First-principles data

Calculations on the gas-phase reaction Hf(MeCp)2Me(OMe) + NH3 → Hf(MeCp)2Me(NH2) + MeOH with r2SCAN-D4//ωB97M-V (remark: not checked against measurements; the barrier from the reactants' complex may be much higher) yield a ΔH‡ (298 K), one step, relative to separated reactants of 74.9 kJ/mol. Calculations on the step in which adsorbed CH2NCH and adsorbed O react to give adsorbed CH2NC and adsorbed OH on Cu(111) with optB88-vdW//rev-vdW-DF2 (remark: not checked against measurements) yield a ΔE of reaction with adsorbates at infinite separation of -0.48 eV.